Simulation summary

Crystal, Symmetry, Case, Theory, Remark, Result, experiment
WAl5, "P6322, #182", "ruthenium-for-tungsten substitution, substitution level 1/6", DFT (PBEsol), -, substitution energy -0.68 eV, -
Ba2Cu2HfS5(010) slab, "C2/m, #12", slab thickness = 7.8 Å, DFT (PBEsol), -, calculated VBM–CBM gap 1.29 eV, -
vacancy-ordered double perovskite rubidium hexabromotitanate(IV), -, "indium-for-titanium substitution, substitution level 1/4", r2SCAN meta-GGA, -, lattice parameter a 10.59 angstrom; average distance from the dopant site to its 6 nearest neighbors 2.681 angstrom; lattice volume change on a per-atom basis 0.866 %, -
Rh3Ag4, "I4/mmm, #139", -, DFT (PBEsol), -, atomic volume 15.3 Å³/atom, -
Ag6Cu3Al2In, C2/m, -, MACE-MPA-0 (machine-learned potential), -, G_VRH 26.48 GPa; Hill Young's modulus EH 72.52 GPa; ω_max(Γ) of the simulation cell 228.4 1/cm; ΔH_mix relative to Ag2CuAl (P4/mmm) and Ag2CuIn (P4/mmm) 7.495 meV per atom; Poisson's ratio (Voigt–Reuss–Hill average) 0.369; longitudinal sound speed in the polycrystalline material 3.858 km s⁻¹, -
Li5NbO5, "C2/c, #15", "neutral lithium vacancy defect (site 1 of 3), periodic cell with 44 atoms", r2SCAN meta-GGA, -, net magnetic moment of the simulation cell (spin only) 1 Bohr magnetons; highest spin magnetic moment among all atomic sites 0.241 Bohr magnetons, -
Ba2CuO3(100) slab, "Immm, #71", slab thickness = 3.8 Å, r2SCAN+rVV10, doubtful, density of states N(E) averaged over approximately EF ± 0.2 eV 0.298 states/eV per atom, -
CoNiCu3, "I4mm, #107", -, PBEsol+DMFT, -, max. long-lived d moment (PM state) 1.136 Bohr magnetons; largest unscreened (instantaneous) d-shell local moment 1.686 Bohr magnetons; ratio of the quasiparticle effective mass to the band mass 2.756, -
La2AsTe, Pmmn, -, DFT (PBEsol), -, density of states N(E) averaged over approximately EF ± 0.4 eV 0.438 states/eV per atom; G_VRH 35.11 GPa; Hill Young's modulus EH 89.48 GPa; Poisson's ratio (Voigt–Reuss–Hill average) 0.274; longitudinal sound speed in the polycrystalline material 4.159 km s⁻¹; transverse sound velocity vt of the polycrystalline aggregate 2.320 km s⁻¹, -
Fe2Co2Al(0001) slab, "R-3m, #166", slab thickness = 4.1 Å, TASK, -, density of states N(E) averaged over approximately EF ± 0.2 eV 0.753 states/eV per atom; spin polarization ratio near the Fermi energy -46.21 %; highest spin magnetic moment among all atomic sites 3.195 Bohr magnetons, -
tetragonal barium molybdate, -, "antimony-for-molybdenum substitution, substitution level 1/8", AM05, -, net magnetic moment of the simulation cell (spin only) 1.002 Bohr magnetons; highest spin magnetic moment among all atomic sites 0.152 Bohr magnetons, -
CrGa2S4, "P-3m1, #164", -, OFR2, -, density of states N(E) averaged over approximately EF ± 0.2 eV 0.508 states/eV per atom; spin polarization ratio near the Fermi energy 64.58 %; highest spin magnetic moment among all atomic sites 3.466 Bohr magnetons, -
ordered TiS0.5Te1.5, "Pm, #6", "2D slab, 2 ML", rMS-RPBEl, doubtful, work function φ 4.80 eV, -
Ge6SiC(010) slab, "Cm, #8", slab thickness = 3.8 Å, HSE06 hybrid DFT, doubtful: it includes the strain energy of another functional's geometry, surface energy per unit area 0.69 J m-2, -
MoMnIrSi, "F-43m, #216", -, SevenNet-l3i5 (machine-learned potential), -, atomic volume 13.3 Å³/atom, -
scheelite scandium vanadate, -, "rhenium-for-vanadium substitution, substitution level 1/8", DFT (PBEsol), doubtful: two programs disagree under PBEsol, substitution energy 4.17 eV, -
Ba3IrO7, "P4/mbm, #127", -, HSE06 hybrid DFT, doubtful, calculated VBM–CBM gap 0.25 eV, -
Mn2Se3, "R-3, #148", -, DFT (PBEsol), -, heat of formation -0.41 eV/atom, -
stibnite antimony trisulfide, "Pnma, #62", -, r2SCAN+rVV10, doubtful: it includes the strain energy of another functional's geometry, heat of formation -0.37 eV/atom, "formation enthalpy -34.656 kcal/mol (antimonite, 298 K)"
Ta2Ru3Rh3, Pm, -, MACE-MPA-0 (machine-learned potential), -, heat of formation -0.40 eV/atom, -
BeO (beryllium oxide), "P42/mnm, #136", "selenium-for-oxygen substitution, substitution level 1/16", DFT (PBEsol), -, calculated largest eigenvalue gap in the neighborhood of the Fermi level 4.987 eV; calculated energy gap between occupied and unoccupied states 4.987 eV, undoped BeO (P63mc): band gap 10.6 eV
YTaGe, I4/mmm, "neutral Ta interstitial, 30-atom cell, from the pure elements", r2SCAN+SOC, doubtful: it includes the strain energy of another functional's geometry, defect formation enthalpy ΔHf 4.64 eV, -
La3ScO6(010) slab, "Amm2, #38", slab thickness = 18.7 Å, HSE06 hybrid DFT, -, IP 5.55 eV, -
Ba2LaPd4Sn3, "P-4m2, #115", "neutral palladium vacancy defect (site 2 of 3), periodic cell with 30 atoms", HSE06 hybrid DFT, -, density of states N(E) averaged over approximately EF ± 0.4 eV 0.497 states/eV per atom, -